Crystal; Space group; System; Functional; DOS near EF (about ±0.2 eV) [states/eV per atom]; Average electron speed at the Fermi level [10⁵ m/s]
orthorhombic AgScInAl; Pmmm, orthorhombic; -0.75% uniaxial deformation along [010]; LDA; 0.541; 6.040